First-principles data

monoclinic BaPtAs$_2$O$_8$ in C2/m, bismuth-for-arsenic substitution (Bi$_{As}$), sublattice concentration 1/6
functional: DFT (r2SCAN)
remark: doubtful: two programs disagree under PBEsol
substitution energy: 3.20 eV

tetragonal CaNi$_4$Sb$_2$ in P4$_2$/mnm, neutral hydrogen in an interstitial position (H$_{i}$), 28 atoms per supercell
functional: DFT (r2SCAN)
density of states within about 0.4 eV of the Fermi level: 0.780 states/eV per atom

Hf2ZrCN2 in Immm, (100) surface, 9.7 Å film
functional: optPBE-vdW
work function: 3.42 eV

rhombohedral Fe$_6$Co in R$\bar{3}$m
functional: hybrid DFT (HSE06)
remark: doubtful: it includes the strain energy of another functional's geometry
energy of formation: -0.04 eV/atom

Sr2Ni3 in Immm, (100) surface, 8.4 Å film
functional: HISS
density of states within about 0.2 eV of the Fermi level: 0.495 states/eV per atom

orthorhombic RuRhAl$_{12}$ in Amm2, neutral aluminum vacancy defect (Vac$_{Al}$) (next to 9 Al and 2 Ru), supercell size: 28 atoms, reference: pure elements
functional: hybrid DFT (HSE06)
remark: doubtful: it includes the strain energy of another functional's geometry
defect formation energy: 0.92 eV

BeCd3Te4 in I-42m
functional: DFT (r2SCAN)
volume: 31.6 Å³/atom

monoclinic Si$_2$C$_3$ in Cm, fluorine-for-carbon substitution (F$_{C}$) (site 6 of 6), sublattice concentration 1/30
functional: DFT (PBEsol)
net spin moment of the cell: 1 μB
largest spin moment on one atom: 0.236 μB